DFT results

The Zr_Ta defect in trigonal TiSi3TaC5 (P3m1, #156) (substitution level 1/4) was studied in r2SCAN, where its lattice constant a equals 3.197 Å, its lattice constant c equals 13.30 Å, its average bond length at the dopant site (4 nearest neighbors) equals 2.135 Å and its change in average atomic volume equals 0.853 %. tetragonal ZrRuAu2 (P4/mmm, #123) was studied in r2SCAN, where its lattice constant a equals 3.924 Å and its lattice constant c equals 4.392 Å.